DFT results

HSE06 run on Sr3MnN3 (P63/m), biaxial ε_∥ = +1%, (0001) plane finished: computed band gap = 0.00 eV
r2SCAN run on delta-AuSn, -0.75% [0001] uniaxial strain finished: lattice constant a = 4.370 Å, lattice constant c = 5.543 Å, density = 11.44 g/cm³, mean distance to the nearest neighbour = 2.825 Å, shortest distance from Au to its first shell of neighbours = 2.771 Å, longest distance from Au to its first shell of neighbours = 2.878 Å; vs expt.: unstrained AuSn (NiAs type, P63/mmc): a = 4.32, c = 5.53 Å, density 11.6 g/cm³
vdW-DF-cx run on BaNi2Ga5 (Immm) finished: volume = 18.1 Å³ per atom
PBEsol run on Cr3NiN (P-4m2), on the lattice of Cr3PtN finished: computed band gap = 0.00 eV
PBEsol run on NiMgAs (F-43m) finished: volume = 15.6 Å³ per atom
PET-MAD-S 1.6 (machine-learned potential) run on GaAl4BAs6 (P3m1) (remark: without LO-TO splitting) finished: highest zone-center phonon = 627 cm⁻¹
HSE06 run on C5H12Te4 (I-4) finished: computed band gap = 3.27 eV
MN12-SX run on Zr2AgGa3 (R-3m) finished: density of states within about 0.2 eV of the Fermi level = 0.330 states/eV per atom
SevenNet-l3i5 (machine-learned potential) run on BaSrZnP2 (Cmc21) finished: bulk modulus = 45 GPa
r2SCAN run on Nb6Pt7 (R-3m) finished: volume = 16.7 Å³ per atom
PBEsol run on CsRbCu2SbP (P-3m1) finished: bulk modulus = 38 GPa
PET-OMat-S (machine-learned potential) run on TiTaAl6 (C2/m) finished: formation energy = -0.36 eV per atom